Simulation summary

tetragonal YOF (P4/nmm)
functional: GGA-PBEsol
mean clamped-ion dielectric constant: 3.454
mean long-wavelength refractive index: 1.858
birefringence n∥ − n⊥ relative to the optic axis: -0.132
expt.: refractive index 1.682 (tetragonal, at 589 nm, least principal value)